First-principles data

Crystal, System, Method, Remark, "Removal energy at the easiest site found, with any ligands taken from the surface [eV]"
"RuAl (110) surface, bare before adsorption, with 8.0 × 10¹⁴ I atoms/cm² adsorbed", "removal of one surface atom as RuI4(g), 1.00 nm² cell", r²SCAN+rVV10, not checked against measurements; an upper bound; r2SCAN+rVV10's magnetism here may be an artefact, 6.40